Simulation summary

substitutional Mo on the Te site in freestanding 2H-MoTe₂ monolayer by HSE06 => most stable charge state for EF at midgap 0.00 e, upper end of the range of stable charges 1 e, lowest thermodynamically stable charge state -1 e
Cl_S point defect in 1L Janus MoSSe (2H), free-standing by dielectric-dependent range-separated hybrid r2SCAN => most stable charge state for EF at midgap 1 e, upper end of the range of stable charges 1 e, lowest thermodynamically stable charge state -1 e
MoS₂ (2H, freestanding monolayer, 2% biaxial tension) with Cl in place of one S atom by r2SCAN+rVV10 => most stable charge state for EF at midgap 1 e
S on Sn's site in free-standing monolayer 1T-SnS2 by dielectric-dependent range-separated hybrid r2SCAN (remark: a further charge may be stable) => most stable charge state for EF at midgap 0.00 e, upper end of the range of stable charges 2 e, lowest thermodynamically stable charge state -2 e